Computed values

compound  space group  system  theory  result
orthorhombic Hf1 Re1 S2 Te2(110) slab  Imm2, #44  5.3 Å thick film  SevenNet-l3i5 (machine-learned potential)  γ_surf 0.35 J/m2
AuCu3Sn4  P2/m  Al substituting for Sn (next to 2 Au and 4 Cu), 1 in 16  PBE  a 5.203 Å; lattice parameter b 4.233 Å; c 7.331 Å; average distance from the dopant site to its 6 nearest neighbors 2.658 Å; relative change in volume per atom -1.383 %
cubic strontium hydride (SrH2)  Fm-3m, #225  (110) facet, 10.4 Å thick film  HSE06@PBE  calculated minimum vertical band gap 2.414 eV
fluorite-type Al2Cu  -  neutral Al vacancy defect (Vac_Al), 48-atom host supercell  r²SCAN  average outward displacement of the defect's nearest neighbors 0.001 Å; largest host-atom relaxation distance 0.026 Å